YCu2GaGe (P4/nmm, no. 129) | r²SCAN | electrons per atom (filled shells, Y 4d): 2.2 | band centre from the Fermi level (filled shells, Y 4d): -2.52 eV | electrons per atom (filled shells, Cu 3d): 9.7 | band centre from the Fermi level (filled shells, Cu 3d): -3.55 eV | electrons per atom (filled shells, Ga 4s): 1.1 | band centre from the Fermi level (filled shells, Ga 4s): -6.75 eV
Sr4MgPd (C2/c, no. 15) | r²SCAN | resistivity times mean free path along worst axis: 32.2 ×10⁻¹⁶ Ω m²
MoNi4Pd (F-43m) | r²SCAN | states at the Fermi level: 0.79 per eV per atom
LaSn2Sb2 (Cmcm, no. 63) | r²SCAN+rVV10 | resistivity times mean free path along worst axis: 125 ×10⁻¹⁶ Ω m²